Calculated properties

compound  symmetry  theory  incompressibility [GPa]
NbAgCo2Ni2  Imm2  GGA-PBEsol  222
Bi1 Br6 K1 Mg1  #149  PET-OMat-S (machine-learned potential)  12